We ran r2SCAN+U+rVV10 on VO(SeO3)·H2O (space group P-1, #2) and found that its formation enthalpy is -1.46 eV per atom.
We ran r2SCAN on BiLiNa4O5 (space group C2/m, #12) and found that its formation enthalpy is -1.56 eV per atom.
When AuCu4Ti (space group F-43m, #216) is calculated with r2SCAN, the formation enthalpy is -0.15 eV per atom.
When CuNi (space group P6_3/mmc, #194) is calculated with r2SCAN, the formation enthalpy is 0.05 eV per atom.